DFT results

r2SCAN gives Na$_{3}$AuS$_{2}$ (R32) an electron band mass of 0.53 m_0.